## Ag2CuInS4 [I-42m], +1.6% biaxial strain in the (001) plane
HSE results
calculated band gap: 0.00 eV

## SrCaNi8Sn4 [I422]
GGA-PBEsol results
calculated band gap: 0.00 eV

## OsGa2 [Fddd]
SOGGA11-X results
calculated band gap: 2.86 eV

## C16H8Se3 [P212121], on the lattice of C16H8S3
PBE0-1/3 results
calculated band gap: 4.43 eV